First-principles data

| Compound | Space group | System | Functional | Remark | Result |
|---|---|---|---|---|---|
| tetragonal K3Rb2AuO2Te | #115 | - | OFR2 | - | atomic volume 30.7 Å³ per atom |
| TaCu2Al | P4mm | neutral Ta-on-Al antisite, 32-atom cell, from the pure elements | LDA | doubtful: it includes the strain energy of another functional's geometry | defect formation energy 0.88 eV |
| 6H-Ba4Ta2O9 | #176 | point defect Se_{O} (4-fold site), 1/18 substitution | r²SCAN+rVV10 | - | ΔE_sub 2.48 eV |
| monoclinic Co7Pt3(1 0 0) surface | #12 | 12.8 Å thick film | r2SCAN | - | density of states within about 0.2 eV of the Fermi energy 0.823 states/eV per atom; spin polarization near E_F -69.44 %; largest single-site spin moment (m_max) 2.172 μB |
| Cd2HgSeTe2 | Cmc21 | (010) surface, 11.7 Å film | PBEsol | - | ionisation energy 5.28 eV |
| orthorhombic Ni2InSn2(1 0 0) surface | #59 | 6.6 Å thick film | r²SCAN+rVV10 | - | work function 4.58 eV |
| tetragonal ordered In0.8Al0.2As(1 0 0) surface | #82 | 9.5 Å thick film | PBEsol | - | ionisation energy 4.69 eV |
| WOCl4 | I4 | V substituting for W, 1 in 5 | MS0 | doubtful: it includes the strain energy of another functional's geometry | ΔE_sub 0.75 eV |
| orthorhombic Mo2ReSnS8 | #44 | - | rVV10 | - | density of states within about 0.4 eV of the Fermi energy 0.140 states/eV per atom |
| SrRh2SiGe | P4/nmm | (110) surface, 6.3 Å film | optB86b-vdW | - | work function 3.81 eV |
| tetragonal ordered ZrCuGe0.5Si0.5P | #115 | point defect P_{Cu}⁰ (site 2 of 2), supercell size: 32 atoms | r²SCAN+SOC | - | density of states within about 0.4 eV of the Fermi energy 0.253 states/eV per atom |
| tetragonal YZn6Ga2 | #123 | point defect La_{Y}, 1/4 substitution | BEEF-vdW | doubtful: it includes the strain energy of another functional's geometry | ΔE_sub -0.43 eV |
| monoclinic InAl2Sb3(1 0 0) surface | #5 | 6.7 Å thick film | r2SCAN | - | γ_surf 0.59 J/m^2 |
| tetragonal Mg2Rh2Zn | #127 | point defect V_{Zn}⁰, pure-element reservoirs, 40-atom supercell | PBEsol | - | defect formation energy 2.90 eV |
| tetragonal EuHBr(1 0 0) surface | #129 | 4.1 Å thick film | PBEsol | - | largest single-site spin moment (m_max) 6.702 μB |
| Cu3Au-type TiPt3 | - | point defect Pd_{Ti}, 1/8 substitution | HSE06 | doubtful | density of states within about 0.4 eV of the Fermi energy 0.387 states/eV per atom |
| tetragonal Sc2Ti2Sn2O | #139 | - | PBEsol | - | bulk modulus K 108 GPa |
| FeZn2Al6 | P31m | Mg substituting for Zn, 1 in 12 | r2SCAN | - | ΔE_sub 0.86 eV |
| orthorhombic Ru5AuGa6 | #71 | - | SG4 | - | density of states within about 0.4 eV of the Fermi energy 0.506 states/eV per atom |
| PdNi3 | P4/mmm | (110) surface, 3.6 Å film | PBEsol | - | density of states within about 0.2 eV of the Fermi energy 1.799 states/eV per atom; spin polarization near E_F -75.89 %; largest single-site spin moment (m_max) 0.769 μB |
| hexagonal Mg6In2Ga(10-10) surface | #189 | 6.9 Å thick film | r2SCAN | - | γ_surf 0.67 J/m^2 |
| monoclinic Ga6AlP5As2 | #8 | point defect V_{As}⁰ (site 1 of 2), pure-element reservoirs, 42-atom supercell | PBEsol | doubtful | defect formation energy 3.30 eV |
| cubic Sr4TaTi3O12 | #229 | point defect V_{O}⁰ (next to 1 Ta and 1 Ti), supercell size: 40 atoms | PBEsol | - | density of states within about 0.4 eV of the Fermi energy 0.225 states/eV per atom |
| 6H-BaFeO3 | - | - | optPBE-vdW | - | density of states within about 0.4 eV of the Fermi energy 0.273 states/eV per atom; spin polarization near E_F -68.34 %; largest single-site spin moment (m_max) 3.502 μB |